1. interstitial H at the Σ3 (112)[1-10] symmetric tilt grain boundary in fluorite CoSi2, 2.89 solute atoms per nm²: DFT-r2SCAN (remark: the solute changed the boundary's structure) shortest H–Co interatomic distance 1.53 angstrom, shortest H–Si interatomic distance 1.73 angstrom, Bader charge on the hydrogen solute -0.43 e, normal expansion relative to the clean grain boundary 0.06 angstrom